{"compound": "hexagonal La2O3", "space_group": "P-3m1", "system": "O-site F paired with La-site Al, defect charge +1, O site with coordination number 6, local symmetry Cs", "method": "HSE06 at r²SCAN's lattice", "mean distance from Al to 4 O neighbours (for the defect's Al, 70-site cell, one k-point) [Å]": 1.800, "bond length F-La (the shortest at the defect, 70-site cell, one k-point) [Å]": 2.582}